- aqueous H₂O₂/H₃O⁺ oxidation of the Ge-Si bond in the SiGe model cluster GeH₂(SiH₃)-SiH₃, one-step oxidation mechanism, with 3 additional explicit waters, etchant as a preformed complex at 1 M: ωB97M-V/SMD//B3LYP-D4 (remark: this method missed its lab check; probably too high, as this functional overestimates saddles with a long O-O bond) electronic energy of the transition state relative to the separated reactants (Ge-O forms, Si-O forms, Ge-Si breaks, O-O breaks and 2 H transfers) 100.0 kJ/mol
- aqueous oxidation of the Ge-H bond of GeH(GeH3)2-H (a cluster model of germanium) by H2O2 with F⁻, one-step oxidation mechanism, with 3 additional explicit waters, etchant as a preformed complex at 1 M: ωB97M-V/SMD//B3LYP-D4 (remark: this method missed its lab check; probably too high, as this functional overestimates saddles with a long O-O bond) electronic energy of the transition state relative to the separated reactants (Ge-O forms, H-O forms, Ge-H breaks, O-O breaks and H transfer) 124.4 kJ/mol
- Si-Si bond oxidation by H₂O₂ in water (silicon cluster model Si(SiH₃)₂(OH)-SiH₃), no further explicit waters, etchant at 1 mol/L, one-step oxidation: ωB97M-V/SMD//B3LYP-D4 (remark: this method missed its lab check; a closed shell was kept, though an open one is lower; probably too high, as this functional overestimates saddles with a long O-O bond) electronic energy of the transition state relative to the separated reactants (2 Si-O bonds form, Si-Si breaks, O-O breaks and H transfer) 107.7 kJ/mol
- oxidative attack by aqueous H₂O₂ on the Ge–H bond of the Ge model cluster GeH(GeH₃)₂-H, 6 additional explicit water molecules, 1 M etchant, single-step oxidation: ωB97M-V/SMD//B3LYP-D4 (remark: this method missed its lab check; probably too high, as this functional overestimates saddles with a long O-O bond) electronic energy of the transition state relative to the separated reactants (Ge-O forms, H-O forms, Ge-H breaks, O-O breaks and H transfer) 121.5 kJ/mol